Computed values

RPBE//r2SCAN+rVV10 predicts that the reaction Cl(g) → Cl(surface) on Cl-covered Pd(111) at a coverage of 1.3 Cl atoms/nm², starting from the clean surface (0.79 nm² cell) (remark: r2SCAN+rVV10 missed its lab check; its electronic state is in doubt; r2SCAN+rVV10's magnetism here may be an artefact) has an avg. reaction energy, zero to current coverage of -2.60 eV. rev-vdW-DF2//r2SCAN+rVV10 gives the reaction I(g) → I(surface) on initially bare Al(100), after adsorbing 12.6 I per nm² (1.27 nm² cell) (remark: r2SCAN+rVV10 missed its lab check; a lower structure may exist; a rebuilt layer, which a real surface needn't reach) an avg. reaction energy, zero to current coverage of -2.31 eV. HSE06//r2SCAN+rVV10 predicts that the reaction N(surface) + 3 HBr(g) → 3 Br(surface) + NH3(g) on initially bare GaN(10-10), after replacing 3.0 N per nm² by 3 Br each (0.99 nm² cell) (remark: not checked against measurements; a rebuilt layer, which a real surface needn't reach) has an avg. reaction energy, zero to current coverage of -3.42 eV and a ΔEr averaged over the coverage interval starting at 2.0 nm⁻² and ending at this coverage of -2.35 eV. rev-vdW-DF2//r2SCAN+rVV10 gives the reaction H(surface) + 1/2 F2(g) → F(surface) + 1/2 H2(g) on H-terminated 4H-SiC(000-1) (one H per top C) with 12.2 H per nm² replaced by F (0.98 nm² cell) (remark: r2SCAN+rVV10 missed its lab check on metals; a rebuilt layer, which a real surface needn't reach; on the hexagonally stacked one of this polytype's two terraces) an avg. reaction energy, zero to current coverage of -2.83 eV. r2SCAN+rVV10 predicts that the reaction H2S(g) → S(surface) + H2(g) on S-adsorbed Ge(100) (θ = 6.3 S/nm², clean starting surface: p(2×2), buckled dimers) (1.28 nm² cell) (remark: this method missed its lab check on metals; a rebuilt layer, which a real surface needn't reach) has an avg. reaction energy, zero to current coverage of -1.03 eV. RPBE//r2SCAN+rVV10 gives the reaction Br(g) → Br(surface) on InP (110) surface, bare before adsorption, with 1.4 × 10¹⁴ Br atoms/cm² adsorbed (1.47 nm² cell) (remark: r2SCAN+rVV10 missed its lab check on metals) an avg. reaction energy, zero to current coverage of -2.15 eV. RPBE//r2SCAN+rVV10 predicts that the reaction HBr(g) → Br(surface) + 1/2 H2(g) on initially bare ZrN(100), after adsorbing 7.2 Br per nm² (0.84 nm² cell) (remark: not checked against measurements) has an avg. reaction energy, zero to current coverage of -1.42 eV. RPBE//r2SCAN+rVV10 gives the reaction O(surface) + 1/2 S2(g) → S(surface) + 1/2 O2(g) on initially bare rutile TiO2(110), after replacing 7.8 O per nm² by S (1.15 nm² cell) (remark: not checked against measurements; sensitive to the slab's thickness) an avg. reaction energy, zero to current coverage of 2.43 eV. RPBE//r2SCAN+rVV10 gives the reaction HF(g) → HF(surface, split or whole) on rearranged form of fluorinated α-Al2O3(1-102), with terminal F and bridging F, after adsorbing 6.6 HF per nm² (1.22 nm² cell) (remark: not checked against measurements; a rebuilt layer, which a real surface needn't reach) an avg. reaction energy, zero to current coverage of -0.72 eV and a ΔEr averaged over the coverage interval starting at 4.9 nm⁻² and ending at this coverage of -0.44 eV. RPBE//r2SCAN+rVV10 predicts that the reaction HCl(g) → HCl(surface, split or whole) on HCl-adsorbed GaAs(110) (surface density 4.4 HCl nm⁻², no preadsorbed species) (1.35 nm² cell) (remark: r2SCAN+rVV10 missed its lab check on metals) has an avg. reaction energy, zero to current coverage of -0.81 eV and a ΔEr averaged over the coverage interval starting at 2.2 nm⁻² and ending at this coverage of -0.84 eV. rev-vdW-DF2//r2SCAN+rVV10 predicts that the reaction 1/2 O2(g) → O(surface) on O-covered Ir(111) at a coverage of 7.9 O atoms/nm², starting from the clean surface (0.76 nm² cell) (remark: r2SCAN+rVV10 missed its lab check) has an avg. reaction energy, zero to current coverage of -1.71 eV and a ΔEr averaged over the coverage interval starting at 5.2 nm⁻² and ending at this coverage of -1.49 eV. HSE06//r2SCAN+rVV10 gives the reaction O(surface) + 2 HF(g) → 2 F(surface) + H2O(g) on fluorinated monoclinic HfO2(001) with a bridging F coverage of 7.6 per nm², in which 5.7 O per nm² have been replaced by 2 F each (1.05 nm² cell) (remark: not checked against measurements; the starting surface has a lower form) an avg. reaction energy, zero to current coverage of -1.23 eV and a ΔEr averaged over the coverage interval starting at 3.8 nm⁻² and ending at this coverage of -0.55 eV.